ordered Pd3Te1.5Se0.5 (R3) by rev-vdW-DF2 => DOS within ~0.2 eV of EF 0.339 states/eV per atom
Cu4AgZr (F-43m) by r2SCAN+rVV10 => mean atomic volume 14 A^3/atom
As2SSe2 (R-3m), under biaxial strain of +1.5% in the (0001) plane by vdW-DF-cx (remark: without LO-TO splitting) => highest Γ-point phonon frequency 254 cm-1
Sb4SSe3Te2 (R3m) by MACE-MPA-0+D3(BJ) (machine-learned potential) => elastic stiffness coefficient c44 24.87 GPa, polycrystalline Poisson's ratio ν (Hill average) 0.306
CoZn3Te4 (P-42m) by PBEsol => magnetization M 0.0 Bohr magnetons per atom
GaTaP (P4/nmm) by HSE03 => lowest optical-branch frequency at the BZ center (negative for an imaginary mode) 94.85 cm-1
CdGaSn2 (P4/mmm) by r2SCAN (remark: doubtful) => DOS within ~0.2 eV of EF 0.448 states/eV per atom, average Fermi velocity 11.15 10⁵ m/s
Pd2Ti (I4/mmm), uniaxial [100] strain of +2% by LAK => mean atomic volume 16 A^3/atom
Ta5Ni (P2/m) by SG4 => DOS within ~0.4 eV of EF 1.005 states/eV per atom
beta-TiAl2O5 by r2SCAN+D3(BJ) => mean atomic volume 10 A^3/atom
Rh3Ru (Pmmm) by PBEsol => DOS within ~0.2 eV of EF 1.104 states/eV per atom, average Fermi velocity 4.642 10⁵ m/s, Hill shear modulus 192.6 GPa, aggregate Young's modulus Y (VRH) 478.3 GPa, ħω_p (directional average) 8.262 eV, directionally averaged resistivity–mean free path product 4.335 10⁻¹⁶ Ω m²
MgCd2Ir9 (Imm2) by MACE-MPA-0 (machine-learned potential) => mean atomic volume 15 A^3/atom
Ni2IrRuSi8 (P4/mmm) by LDA => formation energy -0.5 eV/atom
Al3InP2SbAs (Amm2) by r2SCAN+SOC (remark: doubtful: the gap is so narrow that the bands may be inverted) => effective mass of electrons 0.29 m_e
LaSbAs (P-6m2) by SevenNet-l3i5 (machine-learned potential) (remark: without LO-TO splitting) => highest Γ-point phonon frequency 109 cm-1
CsRb3N6I2 (P4) by HSE06 => theoretical energy band gap 5.1 eV